First-principles data

With r2SCAN, we obtain for Pr2TiN3 in C2/c a ΔH_f of -1.59 eV atom⁻¹.

With B3LYP, we obtain for BiRh15(BO3)16 in R-3 a crystallographic density D_x of 5.92 g/cm^3.

Calculations on AuScW2O8 in C2/c with r2SCAN yield a ΔG_O* − ΔG_OH* of 1.62 eV, a ΔG_OH* of 2.85 eV and an abs(ΔG_O* − ΔG_OH* − 1.6 eV) of 0.02 eV.

With r2SCAN, we obtain for La2Pd6Si in R-3m an atomic volume of 18.7 Å^3/atom.

Calculations on aluminum antimonide (AlSb) in P42/mnm with r2SCAN yield a K_0 of 48 GPa. In experiments on AlSb (F-43m), the bulk modulus is 58.1 GPa.

Calculations on the (10-12) surface of Ge3Te2Se in P-3m1 with r²SCAN+rVV10 yield a valence band maximum below the vacuum level of 4.39 eV.

With r2SCAN, we obtain for the (112) surface of TaPd2 in I4/mmm a work function of 3.90 eV.

With HSE06, we obtain for Al7GeV7BO28 in P1 (remark: the magnetic order is undecided) a net magnetization of 0.07 Bohr magnetons per atom.